Computed values

BaSr2Sc4O9 (space group R-3m) / mBEEF / orientationally averaged effective hole mass (harmonic average) 1.384 m₀